Simulation summary

At the HSE06 level, Mg3CdHg2Se2Te4 (P1, #1) shows a ρ of 5.417 g/cm3, an average nearest-neighbour interatomic distance of 2.688 Å, a lattice parameter a of 7.769 Å, a b of 7.769 Å, a lattice constant c of 7.779 Å and an average bond length from Cd to its 4 closest atoms of 2.787 Å.

According to HSE06, Cs4Cu4Te3Se (Cm) has a ρ of 4.073 g/cm3, an average nearest-neighbour interatomic distance of 2.869 Å, a lattice parameter a of 11.54 Å, a b of 10.79 Å, a lattice constant c of 8.672 Å and a lattice angle β of the conventional cell of 109.5 degrees.

According to PBEsol, Mo3Ni2 (C2/m) has a ρ of 10.15 g/cm3, an average nearest-neighbour interatomic distance of 2.523 Å, a lattice parameter a of 12.41 Å, a b of 4.229 Å, a lattice constant c of 2.577 Å and a lattice angle β of the conventional cell of 101.4 degrees.

According to r2SCAN, Y6NbSe12 (R-3, #148) has a ρ of 5.131 g/cm3, an average nearest-neighbour interatomic distance of 2.715 Å, a lattice parameter a of 12.27 Å, a lattice constant c of 11.71 Å and an average distance from the Se site to its first coordination shell of 2.823 Å.